Calculated properties

1. trigonal TiHf3P4 (P3m1), (11-20) slab, 9.0 Å thick film: rev-vdW-DF2 electron work function 4.35 eV
2. tetragonal PdLa2BaO5 (P4/mbm): GW (G0W0 from r²SCAN) calculated largest eigenvalue gap in the neighborhood of the Fermi level 4.182 eV, calculated electronic gap between occupied and empty levels 4.182 eV
3. orthorhombic TlCs2Sb (Imm2), (010) slab, 9.4 Å thick film: TASK calculated band-gap energy 0.71 eV
4. OsTlO3 (R-3), (10-11) surface, 9.0 Å film: HSE12s+SOC calculated band-gap energy 0.87 eV
5. tetragonal Ag2ZrHf (P4mm): DFT-PBEsol electronic density of states near the Fermi level (within about 0.4 eV) 0.520 states/eV per atom, Hill shear modulus 56.21 GPa, Young's modulus E in the Hill approximation 147.0 GPa, single-crystal elastic constant C11 170.7 GPa, single-crystal elastic constant C12 106.1 GPa, single-crystal elastic constant C13 105.7 GPa
6. monoclinic Zn2Si2PAs3 (C2), In substitutional on Si, 1 out of 12: DFT-r2SCAN lattice parameter a 12.19 Å, b 5.569 Å, lattice constant c 5.562 Å, average bond length at the dopant site (4 nearest neighbors) 2.560 Å, per-atom volume change ΔV/V0 1.373 %
7. orthorhombic SnPb3S4 (Amm2), As substitutional on S (next to 3 Pb and 2 Sn), 1 out of 12: PET-OMat-S (machine-learned potential) (remark: doubtful: it includes the strain energy of another functional's geometry) substitutional energy 1.48 eV
8. tetragonal TlHBr2 (I4/mcm), (100) slab, 7.3 Å thick film: DFT-HSE06 separation of the film's two opposite outermost atomic planes 6.732 Å, closest atom–atom distance 1.465 Å
9. Pd2Au2AgCu2 (C2/m): DFT-HSE06 calculated band-gap energy 0.00 eV
10. Ti4Co4Cu4Ga2AlIn (I-42m): PET-OMat-S (machine-learned potential) Hill shear modulus 42.95 GPa, Young's modulus E in the Hill approximation 117.5 GPa, Γ-point frequency of the computational cell's topmost phonon branch 320.9 cm^-1, Ti2Co2Cu2GaAl–Ti2Co2Cu2GaIn mixing energy (P-4m2 endmembers as reference) -3.321 meV per atom, ν_VRH 0.368, longitudinal sound velocity vl (polycrystalline) 5.243 km/s
11. monoclinic SnCd2Br6 (C2/m), nanosheet, 2L: PBEsol+D3 electron affinity (EA) 4.18 eV
12. orthorhombic Co3Mo2Si4 (Imm2), (010) slab, 11.6 Å thick film: PBEsol+DMFT maximum long-time d-shell magnetic moment in the paramagnetic phase 0.204 μ_B, largest instantaneous d-shell moment m_inst 1.824 μ_B, quasiparticle mass renormalization 1.195
13. NiAs-type scandium monotelluride, Pb substitutional on Sc, 1 out of 24: OFR2 (remark: doubtful: it includes the strain energy of another functional's geometry) substitutional energy 2.70 eV
14. InAu4Pd, (100)-oriented film, slab thickness of about 9 Å, indexed in the ordered cell, Au atoms nearest the surface replaced with Ni: MGGAC spin polarization ratio near the Fermi energy -24.69 %, maximum spin magnetic moment on a single atom 0.906 μ_B
15. orthorhombic AlCuCo4Ni6 (Imm2): DFT-PBEsol volume per atom 10.6 Å^3/atom
16. trigonal BiSnCuCo (P3m1), (11-20) slab, 4.1 Å thick film: DFT-r2SCAN average nearest-neighbor distance ⟨dNN⟩ 2.519 Å, separation of the film's two opposite outermost atomic planes 2.812 Å, closest atom–atom distance 2.496 Å
17. monoclinic Al2AuZr2 (C2/m), Ag substitutional on Au, 1 out of 6: r²SCAN+D3(BJ)-ATM substitutional energy 1.23 eV
18. orthorhombic AuLaSrSTe2 (Cmcm), (010) slab, 7.2 Å thick film: DFT-HSE06 γ_surf 0.46 J/m^2
19. tetragonal Ni2PtFe3 (P4/mmm), (110) slab, 7.3 Å thick film: DFT-HSE06 electron work function 4.55 eV
20. rhombohedral Zn3Mg2Se4Te (R3m): r²SCAN+SOC directional harmonic mean hole mass ⟨1/mh*⟩⁻¹ 0.433 m_0
21. Hf2TaPt9 (P4/mmm), neutral Hf vacancy, 24-atom cell, from the pure elements: SevenNet-0 (machine-learned potential) formation enthalpy 4.26 eV
22. rhombohedral SnPb4SSe4 (R3m), Cl substitutional on S, 1 out of 4: DFT-r2SCAN substitutional energy -0.23 eV
23. cubic Al4PtCo3 (Im-3m): r²SCAN+SOC magnetic moment per atom 0.24 μB/atom
24. hexagonal FeTaGe (P-62m), (10-10) slab, 21.4 Å thick film: DFT-HSE06 calculated band-gap energy 0.00 eV
25. orthorhombic silver copper sulfide (Pnma), (100) slab, 4.0 Å thick film: DFT-r2SCAN γ_surf 0.68 J/m^2
26. MgCdSSe (Pm): r²SCAN+SOC electron effective mass m* 0.20 m_0
27. tetragonal AgSc2Si2 (P4/mbm), neutral Sc-on-Ag antisite, periodic cell with 30 atoms: DFT-PBEsol electronic density of states near the Fermi level (within about 0.4 eV) 0.520 states/eV per atom
28. tetragonal Pt4CaP2 (P42/mnm): DFT-HSE06 electronic density of states near the Fermi level (within about 0.4 eV) 0.372 states/eV per atom
29. rhombohedral Au6MgBa2Si (R-3m): r²SCAN+SOC (remark: doubtful: it includes the strain energy of another functional's geometry) formation energy per atom -0.59 eV atom⁻¹
30. monoclinic GaAlNi8Zr4Sb2 (C2/m): optPBE-vdW electronic density of states near the Fermi level (within about 0.4 eV) 0.577 states/eV per atom
31. rhombohedral Al3Cu4 (R3m), (11-20) slab, 5.4 Å thick film: OFR2 calculated band-gap energy 0.00 eV [expt.: bulk Al3Cu4 (monoclinic): band gap = 0 eV (metallic, no gap)]
32. Fe4YGe2, (100)-oriented film, thickness of about 7 Å, with substitution of the outermost Ge by Si: DFT-HSE06 electronic density of states near the Fermi level (within about 0.2 eV) 0.433 states/eV per atom, spin polarization ratio near the Fermi energy 8.27 %, maximum spin magnetic moment on a single atom 2.994 μ_B